With PBE+D2, we obtain for delta′-NbN in P63/mmc a mean density of states in a window of roughly ±0.2 eV centred on E_F of 0.200 states/eV per atom and a mean magnitude of the group velocity on the Fermi surface of 4.707 10⁵ m/s.

With PBE, we obtain for a MoGeSi(100) slab in Pmn21 (6.7 Å film) a mean density of states in a window of roughly ±0.2 eV centred on E_F of 0.335 states/eV per atom.

Calculations on MoSi2-type Au2Al with LDA yield a mean density of states in a window of roughly ±0.2 eV centred on E_F of 0.237 states/eV per atom and a mean magnitude of the group velocity on the Fermi surface of 11.54 10⁵ m/s.

With rSCAN, we obtain for the (0001) surface of WMo3 intermetallic in R-3m (3.6 Å film) a mean density of states in a window of roughly ±0.2 eV centred on E_F of 1.375 states/eV per atom.

With r2SCAN, we obtain for an isolated sheet of niobium tungsten telluride NbWTe4 in Cm (1 layer) a mean density of states in a window of roughly ±0.2 eV centred on E_F of 0.586 states/eV per atom.

With PBE, we obtain for the (010) surface of TiPtCuAl3 intermetallic in Amm2 (3.7 Å film) a mean density of states in a window of roughly ±0.2 eV centred on E_F of 0.718 states/eV per atom.

Calculations on the (010) surface of CoFe intermetallic in P21/m (7.9 Å film) with AM05 yield a mean density of states in a window of roughly ±0.2 eV centred on E_F of 1.014 states/eV per atom, a spin polarisation near the Fermi level of -68.35 % and a maximum local spin moment of 2.769 μB.

Calculations on the (001) surface of Pt in Fm-3m (3.9 Å film) with LDA (VWN)+SOC yield a mean density of states in a window of roughly ±0.2 eV centred on E_F of 1.599 states/eV per atom.

With PBE+D3(BJ), we obtain for Si2CGe in Pmn21 a mean density of states in a window of roughly ±0.2 eV centred on E_F of 0.166 states/eV per atom.

Calculations on the (11-20) surface of PtCoO2 in R-3m (5.6 Å film) with PW91 yield a mean density of states in a window of roughly ±0.2 eV centred on E_F of 0.636 states/eV per atom.

With WC, we obtain for a ZrGa2-type TiAl2(010) slab (12.2 Å film) a mean density of states in a window of roughly ±0.2 eV centred on E_F of 0.476 states/eV per atom.

Calculations on the (001) surface of TiIrSi2 in P21/m (6.0 Å film) with r2SCAN yield a mean density of states in a window of roughly ±0.2 eV centred on E_F of 0.770 states/eV per atom.

With PBEsol, we obtain for TaCo2Al intermetallic in P4/mmm a mean density of states in a window of roughly ±0.2 eV centred on E_F of 0.716 states/eV per atom and a mean magnitude of the group velocity on the Fermi surface of 3.754 10⁵ m/s.

Calculations on Ru2Al3 intermetallic in I4/mmm with LDA (VWN) yield a mean density of states in a window of roughly ±0.2 eV centred on E_F of 0.270 states/eV per atom.

With WC, we obtain for C54-TiSi2 a mean density of states in a window of roughly ±0.2 eV centred on E_F of 0.373 states/eV per atom.

With r2SCAN, we obtain for a (100) film of ThCo2As2 (about 8 Å thick (on the ordered crystal's own axes), with Ni for the outermost Co) a mean density of states in a window of roughly ±0.2 eV centred on E_F of 0.498 states/eV per atom, a spin polarisation near the Fermi level of -3.85 % and a maximum local spin moment of 0.905 μB.

Calculations on an isolated sheet of 4Hc-TaSe2 (1 layer) with rev-vdW-DF2 yield a mean density of states in a window of roughly ±0.2 eV centred on E_F of 0.809 states/eV per atom.

Calculations on the (110) surface of NiCuAl2 in P4/mmm (6.1 Å film) with PBEsol yield a mean density of states in a window of roughly ±0.2 eV centred on E_F of 0.411 states/eV per atom.

Calculations on a B2 VFe(110) slab (8.0 Å film) with r2SCAN+rVV10 (remark: doubtful) yield a mean density of states in a window of roughly ±0.2 eV centred on E_F of 0.914 states/eV per atom, a spin polarisation near the Fermi level of -6.28 % and a maximum local spin moment of 2.001 μB.

Calculations on a (111) film of CoSi2 (about 9 Å thick, with Ti for the outermost Si) with PBEsol yield a mean density of states in a window of roughly ±0.2 eV centred on E_F of 0.862 states/eV per atom.

With LDA, we obtain for the (010) surface of TaMo intermetallic in Cmmm (7.0 Å film) a mean density of states in a window of roughly ±0.2 eV centred on E_F of 1.035 states/eV per atom.

Calculations on the (010) surface of BaSr intermetallic in Cmmm (6.7 Å film) with revPBE+D3(BJ) yield a mean density of states in a window of roughly ±0.2 eV centred on E_F of 1.381 states/eV per atom.

With PBE, we obtain for the (100) surface of ZrTiSi2 in P21/m (15.4 Å film) a mean density of states in a window of roughly ±0.2 eV centred on E_F of 0.512 states/eV per atom.

Calculations on an alpha-Fe(110) slab (9.9 Å film) with AM05 yield a mean density of states in a window of roughly ±0.2 eV centred on E_F of 1.135 states/eV per atom, a spin polarisation near the Fermi level of 21.96 % and a maximum local spin moment of 2.481 μB.